Calculated properties

[TASK] ordered Mg0.75Cd0.25O [Pmm2]: CBM effective mass = 0.38 m₀